Calculated properties

Zn-Te bond oxidation in an aqueous medium with H₂O₂ as the oxidizing agent (ZnTe represented by a Zn(OH)(H₂O)₂-TeH cluster) (concerted oxidation pathway, an alternative to the lowest one located, 3 additional explicit waters, etchant concentration 1 mol/L) was studied in LC-ωPBE-D3(BJ)/SMD//B3LYP-D4 (remark: this method missed its lab check; the metal has fewer neighbors than in many solids, so may react far more easily than its film; the metal may hold too few waters; ωB97M-V's barriers on metals are below measured ones), where its Gibbs energy barrier at 25 °C (largest rise from the reactants or any minimum reached first) equals 129.2 kJ/mol.
Within r2SCAN with a full core hole, an O atom (neighbours Zn at 1.93 Å (which has 4 O), Zn at 1.96 Å (5 O), Zn at 1.97 Å (4 O), In at 2.08 Å (5 O)) in non-crystalline In–Ga–Zn oxide with [In]:[Ga]:[Zn] = 3:2:1 (non-defective cell, melt-quench realization 3, spectrum broadened by 1 eV, photon energies calibrated using the experimental ZnO peak) (remark: such values missed their lab check; a learned potential made the glass) is found to have an onset of the O K-edge absorption (where the cross-section reaches 0.25 Mb) of 532.44 eV, a centroid of the O K-edge absorption (over 528 to 548 eV) of 538.68 eV, a peak energy of the O K-edge absorption (1st of 3 peaks) of 535.8 eV, a peak energy of the O K-edge absorption (2nd of 3 peaks) of 539.4 eV and a peak energy of the O K-edge absorption (3rd of 3 peaks) of 546.9 eV.
An O atom (bonded to 2 In and 1 Zn; 3.05 Å from the defect) at interstitial H (charge -1; as a hydroxyl; nearest metals Zn at 2.4 Å, In at 2.5 Å, Zn at 2.8 Å, Zn at 2.8 Å and Zn at 2.9 Å) in indium zinc oxide (amorphous, 2 In per 1 Zn) was studied in r2SCAN (remark: not checked against measurements; a learned potential made the glass; it may ionize in a larger cell; metals trap two of the electrons, and in HSE06 such forms are almost never as stable as charge +1; includes a lasting rearrangement of the glass; without the cell's charged background, about 0.2 eV higher per unit of positive charge; with the core hole its sign may differ), where its initial-state O 1s binding-energy shift (relative to its element's mean in the defect-free film) equals -0.33 eV and its initial-state O 1s binding-energy shift (relative to the same atom without the defect) equals -0.04 eV.
An O atom (bonded to 2 Ga and 1 Zn; 2.88 Å from the defect) at interstitial H (charge -1; as H on metal; nearest metals Zn at 1.7 Å, Zn at 1.7 Å, Ga at 2.5 Å, Ga at 3.1 Å and Ga at 3.3 Å) in amorphous Ga-Zn oxide (Ga:Zn = 2:1) was studied in r2SCAN (remark: such values missed their lab check; a learned potential made the glass; usually not the lowest form at this charge; includes a lasting rearrangement of the glass; the sign means little, as η is near 1), where its quadrupole coupling C_Q of ¹⁷O equals 6.45 MHz and its field-gradient asymmetry η equals 0.93.
Within rev-vdW-DF2, the band of the Si-O stretch of OH bonded to Si (mixed with the motion of the slab's own bonds; bend of OH bonded to Si; the higher in wavenumber of 2 such; 2 modes per cell) at the reacting site after the step O-HfBr3* + H2O → O-HfBr2(OH)* + HBr (earlier: HfBr4 binds at O-H and loses Br as HBr) on α-cristobalite SiO2(101) with 4.9 single silanols per nm² (1.6 nm² cell) (remark: not checked against measurements; the product may have lower forms) is found to have an infrared intensity (per cell, field normal to the surface) of 3.7 km/mol.
C substituted for one Ta atom 3.7 Å beneath the N-terminated (101̄1) surface of ε-TaN (C shifts off the site during geometry optimization) was studied in rev-vdW-DF2 (remark: metastable, as a structure with a displaced host atom lies over 1 eV lower), where its distance from C to the nearest Ta equals 2.28 Å.
Within r2SCAN, near-interfacial V_O defect containing 2 added H atoms, a-La₂O₃ on a-SiO₂ (6.0 Å into the a-SiO₂ from interface 1) (remark: one site in one model; a metastable level in HSE06; the passivant doesn't stay bonded at the defect; the defect moves or rebonds away from this site; includes a wider rearrangement of the stack; its rebonding leaves an atom further out short of a bond; an unsure charge correction; the same calculation in HSE06 missed its lab check) is found to have a transition level above valence band of amorphous La2O3 (+4/+3) of 0.41 eV.
Within rev-vdW-DF2, the reaction Ni(tmeda)Cl2* → Ni(tmeda)Cl* + Cl* on Ni/Si-terminated NiSi(111) precovered with 2.6 N(CH3)2 per nm² (1.54 nm² cell, tmeda: tetramethylethylenediamine) (remark: this method missed its lab check on clean surfaces' barriers; the barrier may be too high, as the path starts above the reactants' lowest state; any barrier to entering the layer is left out) is found to have an energy of the transition state relative to the gas-phase reactant of -0.28 eV.
Within rev-vdW-DF2, the reaction Ru(acac)2(CO)2* → Ru(CH3C(O)CHC(CH2)O)(acac)(CO)2* + H* on Ru(10-11) (acac: acetylacetonate) (remark: this method puts whole depositions too far uphill) is found to have a reaction energy (each species adsorbed separately) of -0.89 eV.
Ti diffusion along the Σ3 (111)[1-10] symmetric tilt grain boundary in bcc W was studied in RPBE (remark: the same calculation in r2SCAN missed its lab check), where its activation energy including any defect formation (along [1-10]) equals 2.40 eV, its activation energy including any defect formation (along [11-2]) equals 2.40 eV, its activation energy in the easiest direction minus the bulk's equals -2.58 eV and its activation energy in the easiest direction minus the bulk's, plus the segregation energy equals -2.47 eV.
the gas-phase dissociative ionization e⁻ + MgCp(iPr) → MgCp⁺ + iPr + 2 e⁻ was studied in B2GP-PLYP-D3(BJ)//ωB97X-D3(BJ) (remark: not checked against measurements), where its thermochemical threshold energy at 0 K equals 8.74 eV.
A Cd–vacancy defect pair (Cd_Ga–V_Ga) in GaN (total magnetic moment 0 μB for q = 0 and 1 μB for q = -1, metastable configuration at q = -1) was studied in HISS (remark: the same atoms are lower as another defect; a lower electronic state was found; from an extrapolated curve; such barriers missed their lab check, and real ones can be far lower), where its classical capture barrier from the configuration-coordinate curves (hole capture at charge -1) equals 0.32 eV.
Within r2SCAN+rVV10, the band of the bend of SiH bonded to two Cl and Ge (the higher in wavenumber of 2 such; one mode per cell) at the reacting site after the step SiHCl3(g) → SiHCl2* + Cl* (at two bonded surface atoms (bare Ge and bare Ge)) on otherwise H-terminated Si(110) (1.3 nm² per periodic cell) (remark: the product may have lower forms) is found to have a harmonic wavenumber of 803 cm-1 and a harmonic wavenumber with D in place of H of 591 cm-1.
A neutral Zr vacancy in CZr (Fm3̄m) was studied in optB86b-vdW on r2SCAN geometries (remark: not checked against measurements; a lower resting form isn't counted; the vacancy reconstructs), where its formation energy (against bulk Zr) equals 8.40 eV.
An O–vacancy defect pair (O_Se–V_W) in 2H-Se₂W (2H polytype, at the measured lattice, charge -2, C1 but nearly Cs symmetry, local vibrational mode: the 3rd highest of 3) was studied in r2SCAN (remark: the ground state's spin is unsure; may lie within the host's longitudinal optical band), where its share of the mode's kinetic energy (on the defect's O) equals 0.80, its share of the mode's kinetic energy (on a W 1.96 Å from the defect's O) equals 0.04, its share of the mode's kinetic energy (on a W 1.94 Å from the defect's O) equals 0.03 and its angle of the motion from the c axis (for the defect's O) equals 55 degrees.
Within r2SCAN+rVV10//rev-vdW-DF2, the reaction Hf(HN(CH3)2)(N(CH3)2)CpN* → Hf(N(CH3)2)CpN* + HN(CH3)2* on Hf/N-terminated HfN(100) (remark: the same calculation in rev-vdW-DF2 missed its lab check; the barrier may be far too high, as the path may not begin at the reactant's lowest pose; no saddle, as the path falls straight to the products) is found to have an energy of the proposed path's top above the adsorbed reactant of 1.22 eV.
Within r2SCAN on r2SCAN+rVV10 geometries, intact adsorbed WOCl4 on bare (111)-oriented iridium surface (at a coverage of 0.98/nm²) (remark: partly dissociated, with a bond stretched by over 18%; at best metastable, as a reacted form is lower) is found to have a work function with the adsorbate of 5.71 eV.
Within PBE0-D3(BJ)/SMD//B3LYP-D4, the Si–O bond-breaking step in the wet etching of SiO₂ (modeled by the SiF₃-OSi(OH)₃ cluster) by aqueous HO₂⁻ with retention of the etchant's O–O bond (3 extra explicit H2O, [etchant] = 1 M, associative alternative to the lowest pathway found) (remark: this method missed its lab check; the vibrations don't confirm a saddle) is found to have a Gibbs energy barrier at 25 °C (largest rise from the reactants or any minimum reached first) of 48.2 kJ/mol.
Within RPBE//rev-vdW-DF2, NH₃(ad) → NH₂(ad) + H(ad) on EtCp/Rh(211) (EtCp precoverage 1.7 × 10¹⁴ cm⁻²) (slab cell with a surface area of 1.78 nm²) (remark: the clean surface's cell may differ in width) is found to have an energy of the transition state less that on the clean surface, both relative to the gas of 0.43 eV.
An As–H defect pair (As_Si–Hᵢ) in 4H-CSi (P6₃mc) (quasi-cubic (k) Si site, total magnetic moment 1 μB for q = +1 and 0 μB for q = 0, metastable configuration for q = +1) was studied in r2SCAN (remark: one charge is never the lowest (negative U); such barriers missed their lab check, and real ones can be far lower), where its classical capture barrier from the configuration-coordinate curves (electron capture at charge +1) equals 1.34 eV, its Marcus capture barrier (electron capture at charge +1) equals 1.49 eV, its classical capture barrier from the configuration-coordinate curves (hole capture at charge 0) equals 0.02 eV and its Marcus capture barrier (hole capture at charge 0) equals 0.02 eV.
germanium-doped Zn₂SnO₄ (P₄₁₂₂) (Ge on 3.12% of Zn sites, 7.7 × 10²⁰ Ge atoms per cm³) (neutral dopants periodically arranged on sites of symmetry 2 with 6-fold oxygen coordination, undoped lattice constants from r2SCAN, SOC omitted) was studied in r2SCAN (remark: not checked against measurements; another form is close in energy, and other methods may prefer it), where its Fermi level above the conduction band edge (undoped host with as many electrons in rigid bands) equals 1.380 eV and its density of states at the Fermi level (undoped host with as many electrons in rigid bands) equals 2.2e+21 per eV per cm³.
Within r2SCAN-D4/SMD//B3LYP-D4, the aqueous cleavage of the Hf-O bond of Hf(OH)3-OHf(OH)3 (a cluster model of HfO2) by water (1 further explicit water, in pure water, hydrolysis) (remark: this method missed its lab check; the metal has fewer neighbors than in many solids, so may react far more easily than its film; the metal may hold too few waters; ωB97M-V's barriers on metals are below measured ones; forms with a further bridge, which can be much lower, were left out) is found to have a Gibbs energy barrier at 25 °C (largest rise from the reactants or any minimum reached first) of 41.9 kJ/mol and a log10 of the Eyring rate per bond in s⁻¹ (25 °C, in pure water) of 5.4.
A Zn atom (neighbours O at 1.91, 1.93, 2.09 and 2.12 Å; nearest metal Zn at 2.80 Å) in non-crystalline In–Ga–Zn oxide with [In]:[Ga]:[Zn] = 5:1:6 (quenched structure 7, no defects) was studied in r2SCAN (remark: not checked against measurements; a learned potential made the glass), where its initial-state Zn 1s binding-energy shift (relative to its element's mean in the defect-free film) equals 0.60 eV.
Within r2SCAN, an O vacancy near the interface of orthorhombic Hf0.5Zr0.5O2(100) on amorphous SiO2 (1.9 Å into the amorphous SiO2 from interface 1) (remark: one site in one model; shallow levels aren't counted; the defect moves or rebonds away from this site; a nearby site is lower; a lower state of another sort isn't counted) is found to have a stable charge with the Fermi level at the VBM of orthorhombic Hf0.5Zr0.5O2 of 2 e and a stable charge with the Fermi level at the CBM of orthorhombic Hf0.5Zr0.5O2 of 0.00 e.